Computed values

With transition-state theory on HSE06-D3(BJ)//r²SCAN+rVV10, we obtain for the reaction Ru(dmbd)(CO)2* + H2 → Ru(dmbd)(CO)(H2)* + CO (with the co-reactant's H-H bond parted) on noncrystalline Al2O3 having OH at an areal density of 7.2 per nm², plus the surface species produced by Ru(dmbd)(CO)3 → Ru(dmbd)(CO)2* + CO (1.11 nm² supercell, gas pressure 10 Pa) (remark: not checked against measurements; one patch of a glass that a learned potential made; the slab has a lower form; with estimated vibrations) a log10(k/s⁻¹) from the adsorbed state at 250 °C of -6.3.
With transition-state theory on HSE06-D3(BJ)//r²SCAN+rVV10, we obtain for the reaction O-[C3H9Si]* + InMe3 → O-InMe2* + [C3H9Si]Me (InMe3 = trimethylindium) at a full inhibitor layer of (dimethylamino)trimethylsilane (bound by SiMe3(NMe2) + H* → SiC3H9* + C2H7N; 2.8 per nm²) on amorphous SiO2 with 4.1 OH per nm² (1.45 nm² cell, gas at 10 Pa) (remark: not checked against measurements; one patch of a glass that a learned potential made; the slab has a lower form; with estimated vibrations) a log10(k/s⁻¹) from the adsorbed state at 250 °C of -12.1.
Calculations on the reaction HfCl4 → HfCl3* + Cl* at a full inhibitor layer of benzenethiol (bound by PhSH + OH* → C6H5S* + H2O; 4.2 per nm²) on OH-terminated amorphous HfO2 (6.7 OH nm⁻²) (1.19 nm² supercell, gas pressure 10 Pa) with transition-state theory on optB88-vdW//r²SCAN+rVV10 (remark: not checked against measurements; one patch of a glass that a learned potential made; with estimated vibrations) yield a log10(k/s⁻¹) from the adsorbed state at 250 °C of 3.3.
Calculations on the reaction Ru(tmm)(CO)3 → Ru(tmm)(CO)2* + CO* (Ru(tmm)(CO)3 = tricarbonyl(trimethylenemethane)ruthenium) at a full inhibitor layer of trimethylamine (bound by NMe3 → C3H8N* + ½ H2; 3.2 per nm²) on clean (0001) surface of ruthenium (1.57 nm² supercell, gas pressure 10 Pa) with transition-state theory on rev-vdW-DF2//r²SCAN+rVV10 (remark: not checked against measurements; from a constrained structure, not a true saddle; other bonds change too; the inhibitors move aside, over an unknown barrier; the top may be a constrained point on the way into the layer; with estimated vibrations) yield a log10(k/s⁻¹) from the adsorbed state at 250 °C of -1.0.